According to r²SCAN with HSE06's shift, amorphous Sn38Zn31In18Ge13 oxide (remark: a learned potential made the glass) has an index of refraction at 633 nm of 2.020. At the r²SCAN with HSE06's shift level, amorphous In75Zn13Ge12 oxide (remark: a learned potential made the glass) shows an index of refraction at 633 nm of 2.092.